Computed values

Ti2Ge (space group P4/nmm) was studied in r2SCAN meta-GGA, where its modulus of rigidity (G) equals 57 GPa and its Young's modulus (Y) equals 150 GPa.
Within r2SCAN meta-GGA, Ag5AlS4 (space group I-4) is found to have a formation energy from the elements of -0.45 eV/atom.
SiOS3 (space group P1) was studied in r2SCAN+rVV10, where its calculated band gap equals 3.12 eV.
Within HSE06 hybrid DFT, Ir2Si3Te3 (space group R-3) is found to have a calculated band gap of 1.47 eV.
Ti5AlGeSi8 (space group Amm2) was studied in r2SCAN meta-GGA, where its modulus of rigidity (G) equals 111 GPa and its Young's modulus (Y) equals 260 GPa.
Within r2SCAN meta-GGA, RbCuGaSb2O8 (space group P42/m) is found to have a volume of 12.6 Å3/atom.
The (1-10) surface of Tm2Hf2O7 (space group P1) was studied in band alignment (HSE06, as a correction to r2SCAN) (remark: a learned potential puts a cut that couldn't be used 0.25 J/m² lower; 4f levels left out), where its HSE06 conduction band offset relative to InP equals 3.68 eV, its HSE06 hole injection barrier from InP equals 0.99 eV and its limiting energy barrier from InP at the lowest-energy facet with the HSE06 hybrid functional equals 0.99 eV.
Na9Ag3BiNb3O16 (space group R3m) was studied in r2SCANh, where its volume equals 12.7 Å3/atom.
VMn4Co14 (space group P-1) was studied in r2SCAN meta-GGA, where its maximum local magnetic moment equals 3.41 Bohr magnetons, its saturation magnetic polarisation Js equals 2.05 T, its magnitude of the spin polarization at the Fermi level equals 48 % and its energy by which FM order is favored over the best competing order equals 66 meV per magnetic atom.
TaNiB (space group Cmcm) was studied in r2SCAN meta-GGA, where its volume equals 11.0 Å3/atom.
Within r2SCAN+U, scaled to measurement, Ag2ZnCl4 (space group Fd-3m) is found to have a Mn²⁺ luminescence energy from r2SCAN+U of 2.44 eV.
Within r2SCAN+U, HgNiPt3O8 (space group R-3m) is found to have a modulus of rigidity (G) of 51 GPa and a Young's modulus (Y) of 132 GPa.
Within DD-RSH-CAM with spin-orbit coupling, ordered K0.5Li0.5Ba0.5Ca0.5H3 (space group F-43m) is found to have a calculated band gap of 4.93 eV.
Sr6MgFe2WO14 (space group P4) was studied in r2SCAN+U, where its bulk modulus B equals 131 GPa.
Within r2SCAN meta-GGA, CsIn3Ga2O8 (space group R-3m) is found to have a volume of 13.0 Å3/atom.
La2Pt6Si(111) surface (space group P4mm) was studied in DFT-LDA, where its surface energy per unit area equals 1.60 J/m2.
PbZn5BeIn8Se20 (space group I-4) was studied in r2SCAN+rVV10, where its density ρ equals 5.50 g/cm³, its signed distance to the hull of all other phases (positive above) equals 44 meV atom⁻¹ and its cohesive energy equals 3.27 eV/atom.
Within r2SCAN meta-GGA, Co2NbIn (space group Fm-3m) is found to have a calculated band gap of 0.00 eV.
Within HSEsol, GdGe26Si26Bi (space group R3m) is found to have a calculated band gap of 0.54 eV.
Within DFT-LDA, RhAs (space group Pnma) is found to have a bulk modulus B of 193 GPa.
Within r2SCAN meta-GGA, LuY2Ni(010) surface (space group Pnma) (remark: on (010), next to Y) is found to have a r2SCAN E_act for surface dissociation of CH4 (gas-phase initial state) of 0.52 eV, an Ea(CH4* dissociation, r2SCAN) of 0.67 eV and a transition-state energy ETS for dissociative adsorption of CH4 (r²SCAN) of 0.52 eV.
MgSnO2(OH)2 (space group C2/m) was studied in r2SCAN meta-GGA, where its density ρ equals 4.32 g/cm³, its signed distance to the hull of all other phases (positive above) equals 23 meV atom⁻¹ and its cohesive energy equals 4.49 eV/atom.
Be31InPTe31 (space group P1) was studied in r2SCAN meta-GGA, where its calculated band gap equals 2.29 eV.
Li2Te2O5 (space group Pbcn) was studied in r2SCAN meta-GGA, where its bulk modulus B equals 28 GPa.